DFT results

Task: estimate the r2SCAN and r2SCAN+rVV10 result for InAuSe$_{2}$ (I-42m).
Answer: highest polar longitudinal frequency 239 cm-1

Q: What does r2SCAN meta-GGA give for Pb$_{4}$Zr$_{3}$TiO$_{12}$ (PZT 75/25) (Pm)?
A: The highest polar longitudinal frequency is 774 cm-1.

Q: What does PBEsol+U give for Ir$_{2}$CaSr$_{7}$O$_{12}$ (R32)?
A: The highest polar longitudinal frequency is 569 cm-1.

Q: What does r2SCAN and r2SCAN+rVV10 give for BaSiTe$_{3}$ (P-1)?
A: The highest polar longitudinal frequency is 400 cm-1.

Task: estimate the r2SCAN meta-GGA result for YAg2BiS4 (P2/m).
Answer: highest polar longitudinal frequency 272 cm-1

Q: What does r2SCAN meta-GGA give for Ga$_{2}$Sr$_{3}$P$_{4}$ (C2/c)?
A: The highest polar longitudinal frequency is 358 cm-1.

Task: estimate the r2SCAN meta-GGA result for CaBi2O5 (Pbca).
Answer: highest polar longitudinal frequency 637 cm-1

Task: estimate the r2SCAN meta-GGA result for Mg$_{5}$Si$_{2}$O$_{8}$F$_{2}$ (P2$_{1}$/c).
Answer: highest polar longitudinal frequency 1065 cm-1

Q: What does r2SCAN meta-GGA give for Al$_{2}$SeO$_{6}$ (Pnnm)?
A: The highest polar longitudinal frequency is 879 cm-1.

Q: What does r2SCAN meta-GGA give for Mg$_{3}$Ba$_{2}$F$_{10}$ (C2/m)?
A: The highest polar longitudinal frequency is 570 cm-1.

Task: estimate the r2SCAN meta-GGA result for Ba2WO3F4 (Cc).
Answer: highest polar longitudinal frequency 975 cm-1

Task: estimate the r2SCAN and r2SCAN+rVV10 result for α-beryllium chloride (Ibam).
Answer: highest polar longitudinal frequency 653 cm-1

Q: What does r2SCAN meta-GGA give for AgAlSi2O6 (C2/c)?
A: The highest polar longitudinal frequency is 1198 cm-1.

Task: estimate the r2SCAN+U and HSE06 result for CrAsO$_{4}$ (chromium arsenate) (Imma).
Answer: highest polar longitudinal frequency 998 cm-1

Task: estimate the r2SCAN+U and HSE06 result for AlMnYO$_{5}$ (Pbam).
Answer: highest polar longitudinal frequency 840 cm-1

Task: estimate the r2SCAN and r2SCAN+rVV10 result for Ba$_{4}$OCl$_{6}$ (barium oxychloride) (P6$_{3}$mc).
Answer: highest polar longitudinal frequency 374 cm-1

Task: estimate the r2SCAN meta-GGA result for ZnAl2SeS3 (P1).
Answer: highest polar longitudinal frequency 495 cm-1

Q: What does r2SCAN and r2SCAN+rVV10 give for K$_{3}$SiTe$_{3}$ (C2/m)?
A: The highest polar longitudinal frequency is 363 cm-1.

Task: estimate the r2SCAN meta-GGA result for Be$_{2}$ZnS$_{3}$ (Fdd2).
Answer: highest polar longitudinal frequency 622 cm-1

Q: What does r2SCAN+U and HSE06 give for Ta2VO6 (P42/mnm)?
A: The highest polar longitudinal frequency is 829 cm-1.

Task: estimate the r2SCAN and HSE06 result for AgTiMoO6 (P1).
Answer: highest polar longitudinal frequency 857 cm-1

Q: What does r2SCAN meta-GGA give for ZnCaSi$_{2}$N$_{4}$ (I-4)?
A: The highest polar longitudinal frequency is 999 cm-1.

Task: estimate the r2SCAN and r2SCAN+rVV10 result for PdP$_{2}$S$_{6}$ (C2).
Answer: highest polar longitudinal frequency 596 cm-1

Q: What does r2SCAN meta-GGA give for 2H-CuGaO2 (P63/mmc)?
A: The highest polar longitudinal frequency is 755 cm-1.